{"compound": "monoclinic Zr₄Se₃Te₅", "space_group": "No. 6", "system": "free-standing 2D crystal, 2L", "method": "DFT (LDA)", "workfunction [eV]": 5.16}
{"compound": "rhombohedral Rh₂Ni₃", "space_group": "No. 166", "system": "(101̄1) face, 6.7-Å-thick slab", "method": "DFT-PBEsol", "workfunction [eV]": 4.87}
{"compound": "tetragonal Hf₃Ti₂N₅", "space_group": "No. 139", "system": "(110) face, 8.8-Å-thick slab", "method": "mBEEF", "workfunction [eV]": 2.19}
{"compound": "cubic Ti₃In", "space_group": "No. 221", "system": "(111) face, 4.7-Å-thick slab", "method": "DFT (r2SCAN)", "workfunction [eV]": 4.25}
{"compound": "cubic ZrAu₂Al", "space_group": "No. 225", "system": "(110) face, 7.0-Å-thick slab", "method": "optPBE-vdW", "workfunction [eV]": 4.46}
{"compound": "monoclinic VB₃", "space_group": "No. 12", "system": "(001) face, 16.5-Å-thick slab", "method": "r2SCAN+rVV10", "workfunction [eV]": 4.48}
{"compound": "MnFe4", "space_group": "R-3m", "system": "(0001) surface, 4.0 Å film", "method": "WC", "workfunction [eV]": 3.62}
{"compound": "tetragonal MgLa₂Co₂", "space_group": "No. 127", "system": "(101) face, 8.7-Å-thick slab", "method": "HSEsol+SOC", "workfunction [eV]": 2.40}